Formula	Symmetry	Functional	Formation energy [eV per atom]
KScSe2	P63/mmc	HSE06	-1.81